Calculated properties

r2SCAN meta-GGA run on arsenic vacancy near the interface between HfO₂ and Ga-terminated GaAs(001), d = 7.6 Å from interface 1 on the GaAs side, upper GaAs (001) face with cation termination contacting HfO₂, 4×Ga coordination (remark: one site in one model; one charge is only metastable; the same calculation in HSE06 missed its lab check) finished: (+3/+2) charge transition level above the VBM of GaAs = -0.25 eV, (+3/+1) charge transition level above the VBM of GaAs = -0.43 eV, (+2/+1) charge transition level above the VBM of GaAs = -0.61 eV
TASK run on Ga dangling bond (backed by two As and one O) with Si in place of the Ga near the interface of Al2O3 on Ga-terminated GaAs(001), 0.7 Å beneath interface 1 in GaAs, upper cation-terminated (001) GaAs–Al₂O₃ interface (remark: one site in one model; one charge is only metastable; the same calculation in HSE06 missed its lab check) finished: (0/-1) charge transition level above the VBM of GaAs = 2.44 eV